Calculated properties

Q: What does HSE06 hybrid DFT give for a complex of substitutional scandium on the hafnium site and substitutional scandium on the hafnium site in monoclinic HfO$_2$ (charge -1, spin 1/2, about C1 symmetry, nucleus: O with 3 Hf at 2.04 to 2.18 Å, 2.71 Å from the atom with the most spin) (remark: this charge is never the stable one; the sign means little, as η is near 1)?
A: The ¹⁷O C$_Q$ is 1.41 MHz and the EFG asymmetry parameter η is 0.94.

Q: What does DD-PBE0 on HSE06 geometries give for substitutional osmium on the aluminum site in α-Al$_2$O$_3$ (charge +3, spin 1, about C1 symmetry, nucleus: O with 1 Os at 1.83 Å and 3 Al at 1.93 to 2.17 Å, 1.83 Å from the atom with the most spin) (remark: the sign means little, as η is near 1)?
A: The ¹⁷O C$_Q$ is -2.93 MHz.

Q: What does r²SCAN on HSE06 geometries give for substitutional titanium on the hafnium site in HfO$_4$Si (space group I4$_1$/amd) (charge -2, spin 1, about Cs symmetry, nucleus: O with 1 Si at 1.59 Å, 1 Hf at 2.00 Å and 1 Ti at 2.71 Å, 2.71 Å from the atom with the most spin)?
A: The ¹⁷O C$_Q$ is -3.45 MHz and the net spin within the atom's Voronoi cell is 0.029 electrons.

Task: estimate the r²SCAN on HSE06 geometries result for substitutional technetium on the silicon site in α-quartz O$_2$Si (space group P3$_2$21) (charge 0, spin 1/2, about C2 symmetry, nucleus: O with 2 Si at 1.61 Å, 3.95 Å from the atom with the most spin, mean of 2 alike) (remark: the ground state is unsure).
Answer: ¹⁷O C$_Q$ -5.13 MHz and net spin within the atom's Voronoi cell 0.002 electrons